Calculated properties

[HSE06] NbNiSi [P6_3mc, No. 186]: theoretical band gap Eg = 0.00 eV
[mBEEF] TiMo [Cmm2, No. 35]: theoretical band gap Eg = 0.00 eV
[r²SCAN+rVV10] ZrSnSe2Te2 [P3m1], on the lattice of ZrTiSe2Te2: theoretical band gap Eg = 0.00 eV
[HSE06] SrWO4 [I4_1/a, No. 88], lattice fixed to that of BaWO4: theoretical band gap Eg = 6.10 eV
[LDA] Cs2BaMg2S4 [C2/m, No. 12]: theoretical band gap Eg = 2.41 eV
[r2SCAN] PbGeSi2O8 [Immm, No. 71]: theoretical band gap Eg = 2.16 eV
[optB88-vdW] GaAl3P3As [Pm]: theoretical band gap Eg = 1.35 eV
[LC-ωPBE] MoS3 [P6_3, No. 173]: theoretical band gap Eg = 5.20 eV
[revPBE0] GeSi3 [P-4m2], at 2 GPa: theoretical band gap Eg = 1.56 eV
[HSE06] BaSrLa4Cd2O10 [I422, No. 97], lattice fixed to that of BaSrLa4Zn2O10: theoretical band gap Eg = 4.29 eV
[PBEsol] CsCu2BiCl6 [R-3, No. 148], P = 1.5 GPa: theoretical band gap Eg = 2.19 eV
[OFR2] Ta2GaC MAX phase [P6_3/mmc, No. 194], under uniaxial strain of +2.4% in the [1-100] direction: theoretical band gap Eg = 0.00 eV